Calculated properties

We ran r²SCAN on Li5Ca3Zn2 (space group P4/mbm) and found that its G is 8 GPa and its modulus of elasticity in tension is 22 GPa.
When tetragonal PdCu5Al2 (space group P-4m2) is calculated with r²SCAN, the G is 48 GPa and the modulus of elasticity in tension is 131 GPa.
When triclinic calcium pyroniobate (space group P-1) is calculated with r²SCAN, the G is 34 GPa and the modulus of elasticity in tension is 90 GPa.
When Ca12Be17O29 (space group F-43m) is calculated with r²SCAN, the G is 66 GPa and the modulus of elasticity in tension is 166 GPa.
We ran r²SCAN+U on BaCu2O2 (space group I41/amd) and found that its G is 23 GPa and its modulus of elasticity in tension is 63 GPa.
When monoclinic LaMg11Rh (space group C2/m) is calculated with r²SCAN, the G is 25 GPa and the modulus of elasticity in tension is 64 GPa.
We ran r²SCAN+rVV10 on tetragonal PbHo5Te4 (space group I4/m) and found that its G is 35 GPa and its modulus of elasticity in tension is 90 GPa.
When rhombohedral K5Sn2 (space group R-3m) is calculated with r²SCAN+rVV10, the G is 7 GPa and the modulus of elasticity in tension is 19 GPa.
When tetragonal silver perrhenate (space group I41/a) is calculated with r²SCAN, the G is 13 GPa and the modulus of elasticity in tension is 36 GPa.
We ran r²SCAN on trigonal Ba8Nb7O24 (space group P-3m1) and found that its G is 74 GPa and its modulus of elasticity in tension is 189 GPa.
We ran r²SCAN+rVV10 on Cu2CdSnTe3S (space group Cm) and found that its G is 21 GPa and its modulus of elasticity in tension is 56 GPa.
When LuAgSn (space group P-62m) is calculated with r²SCAN, the G is 44 GPa and the modulus of elasticity in tension is 112 GPa.